Calculated properties

zirconium nitride (ZrN) (Fm$\bar{3}$m, cubic), strained along the (100) plane normal, no lateral cell relaxation
functional: r2SCAN
remark: past the first instability in r2SCAN
in-plane normal stress (along [010], at the highest stress, positive in tension): 13.4 GPa
in-plane normal stress (perpendicular to [010] in the plane, at the highest stress, positive in tension): 13.4 GPa
shortest Zr-N distance (among the unstrained crystal's neighbours, at the highest stress): 2.29 Å
longest Zr-N distance (among the unstrained crystal's neighbours, at the highest stress): 2.64 Å

BAs (F-43m), in biaxial tension in (111), equal strains in the plane, free along its normal
functional: r2SCAN
in-plane normal stress (along [1-10], at the highest stress, positive in tension): 27.8 GPa
in-plane normal stress (perpendicular to [1-10] in the plane, at the highest stress, positive in tension): 27.8 GPa
shortest B-As distance (among the unstrained crystal's neighbours, at the highest stress): 2.06 Å
longest B-As distance (among the unstrained crystal's neighbours, at the highest stress): 2.39 Å